compound & symmetry & case & theory & result & measured \\
\hline
BaO (barium oxide) & #131 & - & r2SCAN & calculated density 4.99 g/cm3; E_hull (compound itself excluded from the hull) 340 meV/atom; E_coh per atom 4.86 eV per atom & BaO (Fm-3m): cohesive energy 235 kcal/mol (six-coordinate structure); BaO (cubic, Fm-3m): density 5.992 g/cm³ (single crystal, 298 K) \\
In2Sn2S5 & #12 & - & r2SCAN+rVV10 & calculated density 4.58 g/cm3; E_hull (compound itself excluded from the hull) 47 meV/atom; E_coh per atom 3.68 eV per atom & - \\
CoIrBe2 & #225 & spin-unpolarized & r2SCAN & calculated density 11.50 g/cm3; E_coh per atom 5.26 eV per atom; DOS at EF 0.887 per eV per atom & - \\
Co2FeRuS5 & #82 & - & r2SCAN+rVV10 & calculated density 5.15 g/cm3; E_hull (compound itself excluded from the hull) 93 meV/atom; E_coh per atom 4.61 eV per atom; DOS at EF 0.23 per eV per atom & - \\
PtGaAlO5 & #186 & - & r2SCAN & calculated density 7.13 g/cm3; E_hull (compound itself excluded from the hull) 140 meV/atom; E_coh per atom 5.07 eV per atom & - \\
Mn3ZrS5 & #12 & - & r2SCAN+rVV10 & calculated density 4.34 g/cm3; E_hull (compound itself excluded from the hull) 12 meV/atom; E_coh per atom 4.85 eV per atom & - \\
ZrNb2O7 & #8 & - & r2SCAN+rVV10 & calculated density 4.57 g/cm3; E_hull (compound itself excluded from the hull) 64 meV/atom; E_coh per atom 7.08 eV per atom & - \\
CaGe2Bi2 & P-3 & - & r2SCAN & calculated density 6.74 g/cm3; E_hull (compound itself excluded from the hull) 74 meV/atom; E_coh per atom 3.18 eV per atom; DOS at EF 0.09 per eV per atom & - \\
W4Ge3 & #12 & - & r2SCAN & calculated density 11.92 g/cm3; E_hull (compound itself excluded from the hull) 123 meV/atom; E_coh per atom 6.09 eV per atom; DOS at EF 0.31 per eV per atom & - \\
SrSc3As3 & #123 & - & r2SCAN & calculated density 4.26 g/cm3; E_hull (compound itself excluded from the hull) 89 meV/atom; E_coh per atom 4.54 eV per atom; DOS at EF 0.39 per eV per atom & - \\
GeMoO5 & #129 & - & r2SCAN+rVV10 & calculated density 4.62 g/cm3; E_hull (compound itself excluded from the hull) 130 meV/atom; E_coh per atom 5.35 eV per atom & - \\
LuScVFe3 & #186 & - & r2SCAN & calculated density 7.65 g/cm3; E_hull (compound itself excluded from the hull) 39 meV/atom; E_coh per atom 4.58 eV per atom; DOS at EF 0.72 per eV per atom & - \\
In2C & #28 & - & r2SCAN & calculated density 6.39 g/cm3; E_coh per atom 4.12 eV per atom; DOS at EF 0.31 per eV per atom & - \\
NaFeBr4 & P212121 & - & r2SCAN+U+rVV10 & calculated density 3.68 g/cm3; E_hull (compound itself excluded from the hull) 22 meV/atom & - \\
CuMoTe2S6 & #3 & - & r2SCAN+rVV10 & calculated density 3.74 g/cm3; E_hull (compound itself excluded from the hull) 179 meV/atom; E_coh per atom 3.54 eV per atom; DOS at EF 0.40 per eV per atom & - \\
FeAlSb & Ima2 & no spin & r2SCAN+rVV10 & calculated density 7.21 g/cm3; E_coh per atom 3.68 eV per atom; DOS at EF 1.191 per eV per atom & - \\
Ga5Ge3 & #191 & - & r2SCAN & calculated density 6.41 g/cm3; E_hull (compound itself excluded from the hull) 215 meV/atom; E_coh per atom 3.01 eV per atom; DOS at EF 0.43 per eV per atom & - \\
Co7Pd2S8 & #160 & - & r2SCAN & calculated density 5.71 g/cm3; E_hull (compound itself excluded from the hull) 88 meV/atom; E_coh per atom 4.21 eV per atom; DOS at EF 0.50 per eV per atom & - \\
TaSn & #164 & - & r2SCAN & calculated density 9.39 g/cm3; E_hull (compound itself excluded from the hull) 77 meV/atom; E_coh per atom 5.59 eV per atom; DOS at EF 0.62 per eV per atom & - \\
Ga2ZrO5 & #123 & - & r2SCAN & calculated density 5.15 g/cm3; E_hull (compound itself excluded from the hull) 176 meV/atom; E_coh per atom 5.73 eV per atom & - \\
TaOsIr & I41/amd & - & r2SCAN & calculated density 20.49 g/cm3; E_hull (compound itself excluded from the hull) -20 meV/atom; E_coh per atom 8.26 eV per atom; DOS at EF 0.50 per eV per atom & - \\
Ta2Ni4Ir3Se & #139 & - & r2SCAN+rVV10 & calculated density 14.41 g/cm3; E_hull (compound itself excluded from the hull) 39 meV/atom; E_coh per atom 6.67 eV per atom; DOS at EF 0.48 per eV per atom & - \\
Sb14B19N19Te14S7 & #143 & - & r2SCAN+rVV10 & calculated density 4.82 g/cm3; E_hull (compound itself excluded from the hull) 14 meV/atom; E_coh per atom 5.01 eV per atom & - \\
SrAuSnF7 & #67 & - & r2SCAN & calculated density 5.18 g/cm3; E_hull (compound itself excluded from the hull) 98 meV/atom; E_coh per atom 4.19 eV per atom & - \\
LaZrO2 & #18 & - & r2SCAN & calculated density 6.09 g/cm3; E_hull (compound itself excluded from the hull) 126 meV/atom; E_coh per atom 6.75 eV per atom; DOS at EF 0.22 per eV per atom & - \\
BaPt2Si2 & #139 & - & r2SCAN & calculated density 9.25 g/cm3; E_hull (compound itself excluded from the hull) 169 meV/atom; E_coh per atom 5.41 eV per atom; DOS at EF 0.49 per eV per atom & - \\
Pt3AlO2 & P-3m1 & - & r2SCAN & calculated density 14.64 g/cm3; E_hull (compound itself excluded from the hull) 35 meV/atom; E_coh per atom 5.82 eV per atom; DOS at EF 0.56 per eV per atom & - \\
ScZrN & #156 & - & r2SCAN & calculated density 5.41 g/cm3; E_hull (compound itself excluded from the hull) 18 meV/atom; E_coh per atom 6.28 eV per atom; DOS at EF 0.29 per eV per atom & - \\
Ta2NiO4Se2 & #2 & - & r2SCAN+rVV10 & calculated density 7.55 g/cm3; E_hull (compound itself excluded from the hull) 148 meV/atom; E_coh per atom 6.30 eV per atom & - \\
BaLaSbO5 & #14 & spin-unpolarized & r2SCAN & calculated density 6.75 g/cm3; E_coh per atom 5.51 eV per atom & - \\
AlCrGeSe5 & #2 & - & r2SCAN+rVV10 & calculated density 4.45 g/cm3; E_hull (compound itself excluded from the hull) 12 meV/atom; E_coh per atom 3.82 eV per atom & - \\
half-Heusler MnNiSb & F-43m & - & r2SCAN & calculated density 7.65 g/cm3; E_hull (compound itself excluded from the hull) -120 meV/atom; E_coh per atom 3.86 eV per atom; DOS at EF 0.29 per eV per atom & density 7530 kg/m³ (C1_b half-Heusler) \\